Simulation summary

SnCuAu2Te4 in I-42m, neutral H interstitial, supercell size: 32 atoms, reference: pure elements by MACE-MPA-0 (machine-learned potential) => defect formation enthalpy ΔHf 0.64 eV
Fe2RuZr3 in P4/mmm, neutral Ru-site vacancy, supercell size: 24 atoms, reference: pure elements by PET-OMat-S (machine-learned potential) => defect formation enthalpy ΔHf 2.12 eV
Ni4Fe3Mn in P2/m, neutral Ni-site vacancy (next to 4 Fe, 4 Mn and 4 Ni), supercell size: 32 atoms, reference: pure elements by r2SCAN+rVV10 => defect formation enthalpy ΔHf 1.90 eV
Al5InP6 in C222, neutral antisite P on the Al sublattice (site 2 of 3), supercell size: 24 atoms, reference: pure elements by HSE06 hybrid DFT (remark: doubtful: it includes the strain energy of another functional's geometry) => defect formation enthalpy ΔHf 3.59 eV
ZrMnCu2S4 in Fmm2, neutral H interstitial, supercell size: 32 atoms, reference: pure elements by HSE06 hybrid DFT (remark: doubtful: it includes the strain energy of another functional's geometry) => defect formation enthalpy ΔHf 1.14 eV
Cu5Si2S7 in C2, neutral S self-interstitial, supercell size: 28 atoms, reference: pure elements by MS-PBEl (remark: doubtful: it includes the strain energy of another functional's geometry) => defect formation enthalpy ΔHf 2.44 eV
Ag5Pd6Mg in C2/m, neutral Pd-site vacancy (next to 6 Ag, 2 Mg and 4 Pd), supercell size: 36 atoms, reference: pure elements by r2SCAN meta-GGA => defect formation enthalpy ΔHf 1.16 eV
ReVW2S8 in Imm2, neutral antisite Re on the S sublattice (site 4 of 4), supercell size: 24 atoms, reference: pure elements by PET-OMat-S (machine-learned potential) (remark: doubtful: it includes the strain energy of another functional's geometry) => defect formation enthalpy ΔHf 5.59 eV
Fr2GeAs2 in C2/c, neutral Ge self-interstitial, supercell size: 30 atoms, reference: pure elements by r2SCAN meta-GGA => defect formation enthalpy ΔHf 1.81 eV
Zr3Ti2Pt3 in P63/mcm, neutral Pt vacancy, 32-atom cell, from the pure elements by r2SCAN+D3(BJ)-ATM => defect formation enthalpy ΔHf 4.55 eV
Ta4C2SiGe in P-6m2, neutral C-site vacancy, supercell size: 32 atoms, reference: pure elements by r2SCAN meta-GGA => defect formation enthalpy ΔHf 2.34 eV
InZr6Hf in P4/mmm, neutral In-site vacancy, supercell size: 32 atoms, reference: pure elements by HSE06 hybrid DFT (remark: doubtful: it includes the strain energy of another functional's geometry) => defect formation enthalpy ΔHf 3.79 eV
AcLiSbH in P3m1, neutral Ac-site vacancy, supercell size: 32 atoms, reference: pure elements by r2SCAN meta-GGA => defect formation enthalpy ΔHf 7.29 eV
Rb2CaMgBi2 in P-4m2, neutral Rb-on-Ca antisite, 24-atom cell, from the pure elements by r2SCAN+D3(BJ) => defect formation enthalpy ΔHf 2.73 eV
Ga4CoRu3La2 in P-4m2, neutral La self-interstitial, supercell size: 30 atoms, reference: pure elements by r2SCAN meta-GGA (remark: doubtful) => defect formation enthalpy ΔHf 3.00 eV
Sc5Sb4Se in Immm, neutral Sb self-interstitial, supercell size: 30 atoms, reference: pure elements by r2SCAN+SOC (remark: doubtful: it includes the strain energy of another functional's geometry) => defect formation enthalpy ΔHf 3.33 eV